Calculated properties

Within r²SCAN, against HSE06's band edges, the Mn_{Sb} defect in orthorhombic Ag₃SbS₄ (Pmn2₁, no. 31) is found to have an acceptor level above the VBM of 1.00 eV and a trap depth of the deepest defect level, relative to the nearest band edge of 0.19 eV.
Within r²SCAN, the (010) orthorhombic GdAu surface (Cmcm, no. 63) (remark: on (010), with the saddle 0.77 eV below the gas) is found to have a ΔE‡_diss from H₂O(g) (r²SCAN) of 0.00 eV.
Within r²SCAN, the V_{W}⁰ defect in orthorhombic Sc₂WRu₃ (Cmmm, no. 65) (in the tungsten-rich limit) is found to have an E_form of 2.43 eV.
the (111̄) monoclinic Ba₃Nd₄O₉ surface (Cc, no. 9) was studied in r²SCAN, where its surface energy equals 0.85 J/m^2.
monoclinic CrTiVTe₄ (Cm, no. 8) was studied in r²SCAN, where its elongation of the crystal's equilibrium form equals 1.033, its equilibrium crystal shape (ECS) flatness equals 1.56, its fractional area of the dominant set of symmetry-equivalent faces on the Wulff polyhedron equals 43 %, its average surface energy γ_avg of the Wulff particle equals 0.43 J/m^2, its formation energy of a 5 nm nanoparticle equals -0.551 eV atom⁻¹ and its ECS sphericity equals 0.85.
Within r²SCAN, the (101) tetragonal ThPt₂Si₂ surface (P4/nmm, no. 129) is found to have a WF of 3.29 eV.
Within r²SCAN, hexagonal silver zinc phosphate (P6₃, no. 173) is found to have a formation energy per atom of -1.77 eV atom⁻¹.
Within r²SCAN+rVV10, Cu3TaTe4 (P-43m) is found to have a cell volume per atom of 25.7 Å³ per atom.
tetragonal Ag₈Mg₁₅Al₈GeTe₃₂ (I4̄, no. 82) was studied in r²SCAN, where its mass per unit volume equals 4.48 g/cm³, its energy relative to competing phases equals 18 meV per atom and its energy of cohesion equals 3.10 eV atom⁻¹.
orthorhombic NdFe₂SiC (Cmcm, no. 63) was studied in r²SCAN (remark: 4f moments left out), where its net magnetization equals 0.00 μB per atom.
Within G0W0 from r²SCAN, HgGa2S2 (R-3m) is found to have a quasi-particle gap from single-shot GW of 2.45 eV.
tetragonal Cd₇Be₈SnO₁₆ (I4̄, no. 82) (NSP calculation) was studied in r²SCANh, where its formation energy per atom equals -1.97 eV atom⁻¹.
Within r²SCAN, the (01-15) surface of MgHf3N4 (R-3m) is found to have a surface energy of 1.82 J/m^2.
Within r²SCAN+U, MgFeV(P2O7)2 (P1) is found to have a cell volume per atom of 12.4 Å³ per atom.
tetragonal BeZnGe₂As₄ (I4̄2m, no. 121) was studied in r²SCAN+rVV10, where its shear elastic modulus equals 51 GPa and its modulus of elasticity in tension equals 125 GPa.
Within PBEsol, orthorhombic Zr₄CN (Imma, no. 74) (remark: the magnetic order is undecided) is found to have a largest atom-resolved magnetic moment of 0.02 μ_B, a saturation magnetic polarisation Js of 0.03 T and a magnitude of the spin polarization at the Fermi level of 12 %.